1. amorphous In-Ga-Zn oxide (In:Ga:Zn = 5:1:3), O atom (bonded to 1 In and 3 Zn; 2.78 Å from the defect) at interstitial H (charge +1; as a hydroxyl; nearest metals Zn at 2.4 Å, Zn at 2.5 Å, Zn at 2.5 Å, In at 2.6 Å and In at 2.7 Å): LAK on r2SCAN geometries (remark: such values missed their lab check; a learned potential made the glass; the structure isn't a minimum in HSE06; includes a lasting rearrangement of the glass) C_Q (e²qQ/h) of ¹⁷O -1.97 MHz